Q: What does PBEsol give for Ni2LuMgP2 (No. 164)?
A: The C33 is 101.7 GPa, the C44 is 40.05 GPa, the VRH Poisson's ratio is 0.299, the aggregate compressional wave velocity VP is 5.053 km s⁻¹, the polycrystalline transverse sound velocity is 2.704 km s⁻¹ and the Debye temperature from elastic constants is 365.1 K.

Task: estimate the BEEF-vdW result for ZnSc2O (R-3m).
Answer: E_form -1.59 eV atom⁻¹

Q: What does rev-vdW-DF2 give for Ga2Zn2O5 (P-3m1)?
A: The calculated smallest direct gap is 1.701 eV.

Q: What does PBEsol give for y-Y2Si2O7 ((010) in-plane biaxial strain of +1%, no out-of-plane cell relaxation)?
A: The E(ε) − E(0) is 1.561 meV atom⁻¹ and the average in-plane stress (tensile positive) is 2.341 GPa.

Q: What does r2SCAN give for Sr2IrPt3In4 (P-4m2)?
A: The mean atomic volume is 23.0 A^3/atom.

Task: estimate the PBEsol result for TaSc2C2 (No. 15) (-2% isotropic strain within the (001) plane).
Answer: density of states within about 0.2 eV of the Fermi energy 0.399 states/eV per atom, E(ε) − E(0) 12.26 meV atom⁻¹ and average in-plane stress (tensile positive) -7.191 GPa

Q: What does MACE-MPA-0 (machine-learned potential) give for SnMg2Te3 (No. 164)?
A: The mean atomic volume is 28.9 A^3/atom.

Task: estimate the WC result for VHf2B6 (No. 191).
Answer: mean atomic volume 9.1 A^3/atom

Task: estimate the WC result for Ti3MoCo2Cu2 (P4mm).
Answer: density of states within about 0.2 eV of the Fermi energy 0.615 states/eV per atom

Q: What does r2SCAN give for GaHf4S8 (No. 216)?
A: The mean atomic volume is 21.6 A^3/atom.

Q: What does revTPSS give for PtPdSi2 (No. 99) (uniaxial [100] strain of +0.5%)?
A: The calculated E_gap is 0.00 eV.

Q: What does r2SCAN give for FePd5 (R32)?
A: The mean atomic volume is 14.7 A^3/atom.

Task: estimate the TM result for BeCu2GeS4 (Ama2) (remark: doubtful: it includes the strain energy of another functional's geometry).
Answer: E_form -0.48 eV atom⁻¹

Task: estimate the vdW-DF3-opt1 result for Zr2Ga3 (Cmcm) (remark: doubtful: it includes the strain energy of another functional's geometry).
Answer: E_form -0.58 eV atom⁻¹

Task: estimate the PET-MAD-S 1.6+D3(BJ) (machine-learned potential) result for Y2MgSe4 (No. 39).
Answer: energy relative to the I-4 ordering 9.610 meV atom⁻¹

Task: estimate the vdW-DF-C09 result for IrCs2F6 (No. 225) (+3% isotropic strain within the (111) plane).
Answer: density of states within about 0.2 eV of the Fermi energy 0.914 states/eV per atom, spin polarisation near the Fermi level -97.72 % and maximum atom-resolved spin moment 0.668 μ_B

Task: estimate the MEAM (force field) result for VPd3 (P63/mmc).
Answer: lowest optical-branch frequency at the BZ center (negative for an imaginary mode) 102.4 cm-1

Q: What does PBEsol give for ordered Sr0.25Ca0.75TiO3 (No. 38)?
A: The E_form is -3.22 eV atom⁻¹.

Task: estimate the PET-OMAD-S (machine-learned potential) result for Nb2ZrCaO8 (No. 119) (applied [110]–[001] shear of +1.5%).
Answer: E(ε) − E(0) 0.139 meV atom⁻¹ and shearing stress 0.256 GPa

Q: What does r2SCAN give for Sn4Au3CuEu2 (No. 21)?
A: The calculated E_gap is 0.00 eV.

Q: What does PBEsol give for ZnLiNaS2 (No. 156) ((0001) in-plane biaxial strain of +1.5%, no out-of-plane cell relaxation)?
A: The directionally averaged hole effective mass (harmonic mean) is 0.683 m_e, the E(ε) − E(0) is 3.076 meV atom⁻¹ and the average in-plane stress (tensile positive) is 1.771 GPa.

Task: estimate the SevenNet-0 (machine-learned potential) result for Ca2GdIr (Cmcm).
Answer: bulk modulus B 26 GPa

Task: estimate the PBEsol result for MgSrSi (No. 62) (uniaxial [100] strain of +1%).
Answer: mean atomic volume 24.8 A^3/atom

Q: What does HSE06+BSE give for Ta3Ca4NaO12 (No. 229)?
A: The EB of the lowest-lying direct exciton is 0.882 eV, the EX (lowest bright state) is 3.983 eV and the index of refraction at 589 nm (excitons included) is 2.116.